Simulation summary

Compound & Case & Method & Result \\
\hline
6-atom Nb cluster on the Ru(0001) surface & most stable flat-lying geometry & r2SCAN+rVV10 & shortest Nb-Nb distance in the cluster 2.75 Å; d$_{min}$(Ru_surf) 2.32 Å; total Bader charge of the cluster 3.61 e; cluster net spin magnetic moment from Hirshfeld analysis 0.0 μB; cluster/support interaction energy with the isolated cluster kept at its adsorbed geometry (positive for attraction) 27.12 eV \\
2-atom Nb cluster on the W(110) surface & most stable flat-lying geometry & r2SCAN+rVV10 & shortest Nb-Nb distance in the cluster 2.60 Å; d$_{min}$(W_surf) 2.56 Å; total Bader charge of the cluster 0.60 e; cluster net spin magnetic moment from Hirshfeld analysis 0.0 μB; cluster/support interaction energy with the isolated cluster kept at its adsorbed geometry (positive for attraction) 10.77 eV \\
Nb 2-mer on monolayer hexagonal BN & most stable flat-lying geometry & r2SCAN+rVV10 & shortest Nb-Nb distance in the cluster 2.15 Å; d$_{min}$(N_surf) 2.32 Å; total Bader charge of the cluster 0.45 e; cluster net spin magnetic moment from Hirshfeld analysis 0.0 μB; cluster/support interaction energy with the isolated cluster kept at its adsorbed geometry (positive for attraction) 1.43 eV \\
cluster of 6 Nb atoms on a MoS$_{2}$ monolayer & lowest in energy among the heaped or upright isomers & r2SCAN+rVV10 & shortest Nb-Nb distance in the cluster 2.29 Å; d$_{min}$(S_surf) 2.30 Å; total Bader charge of the cluster 3.08 e; cluster net spin magnetic moment from Hirshfeld analysis 1.6 μB; cluster/support interaction energy with the isolated cluster kept at its adsorbed geometry (positive for attraction) 8.74 eV \\